Simulation summary

| compound | symmetry | system | theory | strain energy per atom [meV/atom] | avg. in-plane stress (+ = tension) [GPa] |
|---|---|---|---|---|---|
| chalcopyrite MgSiAs2 | #122 | +1.6% biaxial strain parallel to (100) | PBEsol | 3.114 | 1.335 |